orthorhombic SrCaGa in #62 by DFT (r2SCAN) → electronic DOS at the Fermi energy 0.63 per eV per atom
tetragonal ScRuSn in #139 by DFT (r2SCAN) → avg. Bader charge (Sc) 1.55 e, avg. Bader charge (Ru) -1.05 e, avg. Bader charge (Sn) -0.50 e